Simulation summary

Within r²SCAN+rVV10, Sr₃GeO in No. 62 is found to have a net magnetic moment μ of 0.0 μB per atom.